DFT results

Calculations on Al2B2N2AsP in P3m1 (superlattice with a 2 + 2 repeat) with DFT (PBEsol) yield a theoretical bandgap of 0.29 eV.
Calculations on ordered In0.5Ga0.5Sb in P3m1 with hybrid DFT (HSE06) yield a theoretical bandgap of 0.00 eV. In experiments on In0.5Ga0.5Sb (alloy, F-43m), the band gap is 0.34 eV.
Calculations on TiVCrN3 in P-3m1 with DFT-LDA yield a V/N of 8.5 Å3/atom.
Calculations on a two-dimensional structure of BiSbSeTe2 (parallel bilayer, Te-on-Te stacking) with PBE+D3(BJ) (remark: doubtful) yield a CBM depth below vacuum of 4.35 eV.
Calculations on NaBiTe2 in P3m1 with DFT (PBE) yield a cell length a of 5.331 Å, a c-axis lattice parameter of 6.824 Å, a D_calc of 4.816 g cm⁻³, an average nearest-neighbour interatomic distance of 2.968 Å and a mean interatomic distance between tellurium and its 4 nearest neighbouring atoms of 3.100 Å.
With DFT (PBEsol), we obtain for titanium aluminide in P4/nmm (superlattice with a 2 + 2 repeat) a ρ × λ parallel to the c axis of 11.94 10⁻¹⁶ Ω m².
Calculations on Co2PdPtNi4 in P2/m (superlattice with a 2 + 2 repeat) with DFT (PBEsol) yield a mean interatomic distance between platinum and its 12 nearest neighbouring atoms of 2.549 Å and a mean interatomic distance between palladium and its 12 nearest neighbouring atoms of 2.545 Å.
With HSEsol, we obtain for a sheet of MoSTe (two layers, turned 180°, S over Te) (remark: doubtful) a CBM depth below vacuum of 3.27 eV.